- orthorhombic AlGeV6 [#38]: PET-OMat-S (machine-learned potential) mean atomic volume 13.7 Å³ per atom
- cubic GePtSn [#216]: GGA-PBEsol near-Fermi-level density of states (DOS, window half-width ≈ 0.2 eV) 0.403 states/eV per atom, mean carrier speed at the Fermi energy 7.812 10⁵ m/s, isotropic shear modulus μ (Hill approximation) 18.25 GPa, VRH-averaged elastic modulus E 52.06 GPa, C11 151.1 GPa, C12 100.7 GPa
- cubic PPd2 [#225]: HSEsol computed VBM–CBM gap 0.00 eV
- Sr2SnGaSi [Pm]: GGA-PBEsol computed VBM–CBM gap 0.00 eV
- orthorhombic B4Ca2Co4NO [#65], +2.4% uniaxial strain along [100], other dimensions held: r2SCAN+rVV10 computed VBM–CBM gap 0.00 eV
- orthorhombic Al2Ga2N3Sb [#38]: r2SCAN+rVV10 (remark: doubtful) near-Fermi-level density of states (DOS, window half-width ≈ 0.2 eV) 0.234 states/eV per atom
- triclinic Cs2Nb2SSe4Te [#1]: rev-vdW-DF2 near-Fermi-level density of states (DOS, window half-width ≈ 0.2 eV) 0.373 states/eV per atom
- orthorhombic ordered Hg0.25Mg0.75Te [#38]: GGA-PBEsol (remark: doubtful) mean clamped-ion dielectric constant 7.677, n_∞ (orientational average) 2.771